Task: estimate the scalar-relativistic LDA result for a free pair of neutral copper and rubidium atoms (collision treated classically, repulsive wall only, lowest state found, as a function of relative translational energy) (remark: not checked against measurements).
Answer: σ_m at 100 eV 3.79 Å², σ_m at 300 eV 2.38 Å², σ_m at 1000 eV 1.36 Å² and σ_m at 3000 eV 0.704 Å²

Q: What does r²SCAN-D4//ωB97X-D3(BJ) give for H atom loss from gaseous HCOCl to form ClCO (remark: not checked against measurements)?
A: The bond cleavage energy at 0 K is 3.73 eV.

Task: estimate the DD-r²SCAN result for a Hg_Ga center in beta-Ga2O3 (Ga site in a shell of 6 O, mean radius 2.00 Å, charge states 0 and -1 with net moments of 1 μB and 0 μB respectively) (remark: such barriers missed their lab check, and real ones can be far lower).
Answer: classical barrier to electron trapping by the defect in charge state 0, from configuration-coordinate curves 1.06 eV and E_b (Marcus), electron capture, q = 0 1.24 eV

Task: estimate the r²SCAN result for tetragonal (P42/nmc) ZrO2 with Mg on 3.12% of the cation sites and Mo on 3.12% of the cation sites (stress-free, one quasi-random Zr30MgMoO64 cell) (remark: the same calculation in r2SCAN+rVV10 missed its lab check).
Answer: mean static dielectric constant at fixed strain 49.3, lowest principal low-frequency permittivity at constant strain, electronic plus ionic 19.4, middle principal static relative permittivity at fixed strain 61.9 and largest principal static dielectric constant at fixed strain 66.7

Task: estimate the RPBE-D3//r²SCAN+rVV10 result for atomic H on F/Si(100)-(2×1) with a single F bonded to every dimer atom (coverage of 0.85 nm⁻²) (remark: not checked against measurements; a bond of the surface opens).
Answer: electronic adsorption energy ΔE_ads, exothermic negative -1.39 eV and binding energy relative to ½ H2 (negative = more stable than ½ H2) 0.90 eV

Q: What does HSE06 on r²SCAN geometries give for the (110) APB in InSb (space group No. 216) (offset in-plane from the ideal structure, biaxially tensile-strained by 2% parallel to the plane, fault separation d = 30 Å) (remark: not checked against measurements; the cell has little or no gap; a shift away from the gap comes only from the repetition)?
A: The calculated BGN is 0.046 eV, the valence-band offset relative to the perfect crystal (positive when the edge is higher) is 0.223 eV and the conduction band minimum relative to that of the pristine bulk is 0.177 eV.

Task: estimate the HSE06 on r²SCAN geometries result for a Zn atom (with a share of the trapped electrons; neighbours O at 1.89 and 1.95 Å; nearest metal Zn at 2.56 Å; 1.77 Å from the defect) at an O vacancy holding one H (charge -1; as H on metal; the missing O was bonded to 1 In and 2 Zn; nearest metals In at 1.7 Å, Zn at 1.8 Å, Zn at 1.9 Å, Zn at 2.5 Å and Zn at 3.2 Å) in amorphous InGaZnO4 of low density (5.24 g/cm³) (remark: such values missed their lab check; a learned potential made the glass; metals trap two of the electrons, and in HSE06 such forms are almost never as stable as charge +1).
Answer: zinc-67 quadrupolar coupling C_Q 47.5 MHz and η (EFG) 0.36

Task: estimate the r²SCAN result for O_i in a-In-Ga-Zn-O (In:Ga:Zn = 1:4:1) (electron chemical potential at the CBM, ½O2 as the reservoir) (remark: a learned potential made the glass; not checked against measurements, and a related check on crystals missed).
Answer: std. dev. of formation energy over sites, q = 0 0.28 eV and std. dev. of formation energy over sites, q = -2 0.47 eV

Task: estimate the r²SCAN+rVV10 result for a shorted capacitor of polar (Pca21) Hf0.5Zr0.5O2 (001) between Al(110) electrodes (8 cation planes thick, ordered alloy, fcc Al strained to fit the film, abrupt single-domain model, polarization counted from cubic fluorite, at the interface that the polarization points away from) (remark: not checked against measurements; the electrode is strained by up to 6.9%; an electrode reconstructed).
Answer: height of the first electrode layer above the film's outermost cations 2.46 Å, buckling Δz of the first electrode plane 0.77 Å, net Bader charge on the half of the electrode adjacent to the interface 5.93 e/nm², ⟨q_Bader⟩ of the film's outermost O atoms -1.59 e and maximum protrusion of film oxygen beyond the film's outermost cations 1.42 Å

Q: What does RPBE give for a single Co adatom on bare TiN(111), ending in Ti (unreacted with the surface) (remark: the same calculation in r2SCAN+rVV10 missed its lab check; the slab's magnetism may be an artefact)?
A: The single-atom adsorption strength relative to the gas-phase atom (higher = more strongly bound) is 3.96 eV.

Task: estimate the r²SCAN result for an O atom (bonded to 4 Zn; 3.22 Å from the defect) at interstitial H (charge +1; as a hydroxyl; nearest metals Zn at 2.2 Å, Zn at 2.5 Å, Zn at 2.5 Å, In at 2.7 Å and Zn at 3.1 Å) in amorphous 1:1:2 indium-gallium-zinc oxide (remark: not checked against measurements; a learned potential made the glass; without the cell's charged background, about 0.2 eV higher per unit of positive charge; with the core hole its sign may differ).
Answer: O 1s BE shift (initial state only) vs. mean O BE of the defect-free film -0.05 eV and ΔE_B(O 1s, initial state) with respect to the same site in the defect-free cell 0.13 eV

Task: estimate the HSE06 at r²SCAN's lattice result for Zr on Hf's site next to interstitial H in monoclinic HfO2 (space group P21/c) (charge +1, C1 symmetry, local vibrational mode: the 2nd highest of 2, a bend or wag of H across its bond to O).
Answer: harmonic frequency ω 983 cm^-1

Task: estimate the r²SCAN+rVV10 on rev-vdW-DF2 geometries result for an ordered monolayer of the thiol C6H6S (R-SH → RS* + H*, R = phenyl, H* on a surface anion) on pristine m-WO3(001) (surface density 3.69 molecules per nm², 2 in each cell) (remark: this kind of calculation missed its lab check; such changes were mostly too negative; protons moved, so the layer isn't quite the equation's product).
Answer: work function change upon coating (vacuum level shift, no band bending) -1.85 eV

Task: estimate the B2GP-PLYP-D3(BJ)//ωB97X-D3(BJ) result for the dissociation of gaseous CF3OH into CF3 and OH (parent molecule: trifluoromethanol) (remark: not checked against measurements).
Answer: bond cleavage energy at 0 K 4.74 eV

Q: What does HSE06 (partly with r²SCAN force constants) + T-matrix and Boltzmann transport give for interstitial Zn in C (space group Fd-3m) (charge -1, 1 unpaired electron, no free-carrier scattering, 1e20 defects/cm³) (remark: the same calculation in r2SCAN missed its lab check on dopants that give free carriers; leaves out scattering by the defect's spin or reorientation; from a small supercell, whose images affect the defect strongly)?
A: The lattice thermal conductivity at room temperature with defect scattering from force-constant changes only (defect mass neglected) is 790 W m⁻¹ K⁻¹.

Q: What does optB88-vdW//rev-vdW-DF2 give for the splitting of adsorbed Ta(NH2)I2 into adsorbed Ta(NH)I2 and one hydrogen adatom on the nitrogen-terminated (10-11) plane of epsilon-phase TaN (remark: this method puts whole depositions too far uphill)?
A: The reaction energy E_rxn, non-interacting separate adsorbates is -1.44 eV.

Task: estimate the DD-r²SCAN result for a W_Ge center in tetragonal GeO2 (most stable geometry for each charge state) (remark: not checked against measurements).
Answer: double donor level (2+/+) above E_v 1.95 eV, dε(+2/+1)/dP, referenced to the VBM -7 meV/GPa and pressure derivative of the (+2/+1) level depth below the conduction-band minimum 59 meV/GPa

Task: estimate the ωB97X-D3(BJ) result for gaseous Rh(hfac)(CO)⁻ (doublet, anion of: carbonyl(hexafluoroacetylacetonato)rhodium).
Answer: vibrational zero-point energy 2.021 eV

Task: estimate the r²SCAN+rVV10 result for wurtzite GaN with Sc on 25% of the cation sites (stress-free, one quasi-random Ga36Sc12N48 cell, lowest unconstrained path found for polarization reversal in 48 formula units) (remark: not checked against measurements).
Answer: switching barrier E_b 95.4 meV per formula unit

Q: What does ωB97M-V//ωB97X-D3(BJ) give for the breakup of the gaseous Si(OSiH3)⁺ ion into a singly charged silicon cation and neutral SiH3O (remark: not checked against measurements)?
A: The 0 K dissociation energy is 7.07 eV.

Q: What does r²SCAN+rVV10 give for the band of the bend of OH bonded to two Al (mixed with the bend of OH bonded to two Al and Mo; the 2nd highest in wavenumber of 4 such; 2 modes per cell) at the reacting site after the step O-H* + MoOCl4 → O-MoOCl3* + HCl on hydroxylated α-Al2O3(0001) surface with 15.3 bridging OH groups per nm² (cell area 1.4 nm²) (remark: the product may have lower forms)?
A: The contribution of the assigned motion to the band is 67 %.

Task: estimate the r²SCAN result for an In atom (bonded to 5 O; 3.86 Å from the defect) at an O vacancy (charge 0; the missing O was bonded to 2 In and 2 Zn; nearest metals In at 2.0 Å, Zn at 2.0 Å, Zn at 2.1 Å, In at 2.4 Å and Zn at 3.4 Å) in amorphous In-Zn oxide (In:Zn = 1:2) (remark: not checked against measurements; a learned potential made the glass; it may ionize in a larger cell; with the core hole its sign may differ).
Answer: In 1s BE shift (initial state only) vs. mean In BE of the defect-free film 0.16 eV and ΔE_B(In 1s, initial state) with respect to the same site in the defect-free cell 0.01 eV

Q: What does HISS give for a V_O+2H complex in a-InZnO (In:Zn = 1:3) (remark: a learned potential made the glass; not checked against measurements)?
A: The lowest single-hop barrier, standard deviation over sites (q = 0, H moves among the metals) is 0.34 eV.

Task: estimate the ωB97M-V//ωB97X-D3(BJ) result for the gas-phase dissociative electron attachment e⁻ + AlH2(NHtBu) → AlH2 + NHtBu⁻ (remark: not checked against measurements).
Answer: 0 K thermochemical threshold energy 3.70 eV